DFT results

scandium tin selenide (Sc₂SnSe) (space group R-3m, rhombohedral); r2SCAN meta-GGA; net magnetization: 0.00 μ_B/atom
calcium yttrium telluride (CaY₂Te₄) (space group P2/m, monoclinic); r2SCAN+rVV10; net magnetization: 0.00 μ_B/atom
lithium thiocyanate (space group Pnma, orthorhombic); r2SCAN meta-GGA; net magnetization: 0.00 μ_B/atom
sodium silver sulfide (NaAgS₅) (space group P2/c, monoclinic); r2SCAN meta-GGA; net magnetization: 0.00 μ_B/atom
sodium cuprate(III) (space group C2/m, monoclinic); r2SCAN meta-GGA; net magnetization: 0.00 μ_B/atom
CsPOS₂ (space group Immm, orthorhombic); r2SCAN+rVV10; net magnetization: 0.00 μ_B/atom
ZrCuSiAs (space group P4/nmm, tetragonal); r2SCAN meta-GGA; net magnetization: 0.00 μ_B/atom
magnesium palladium telluride (MgPdTe) (space group F-43m, cubic); r2SCAN meta-GGA; net magnetization: 0.00 μ_B/atom
barium hexaselenohypodiphosphate (space group P2₁/c, monoclinic); r2SCAN meta-GGA; net magnetization: 0.00 μ_B/atom
tetragonal tungsten bronze Ba₃Ta₅O₁₅; r2SCANh; net magnetization: 0.00 μ_B/atom
yttrium scandium sulfide (YSc₂S₃) (space group P-3m1, trigonal); r2SCAN meta-GGA; net magnetization: 0.00 μ_B/atom
Rb₂LiAsO₄ (space group Cmc2₁, orthorhombic); r2SCAN meta-GGA; net magnetization: 0.00 μ_B/atom
intermetallic YCoIn₅ (space group P4/mmm, tetragonal); r2SCAN meta-GGA; net magnetization: 0.00 μ_B/atom
intermetallic SmEuIr₄ (space group F-43m, cubic); r2SCAN meta-GGA (remark: 4f moments left out); net magnetization: 1.05 μ_B/atom
SrZrN2 (space group I41/amd); r2SCAN meta-GGA; net magnetization: 0.00 μ_B/atom
spinel ZnFe2O4 (space group Fd-3m); r2SCAN+U; net magnetization: 0.00 μ_B/atom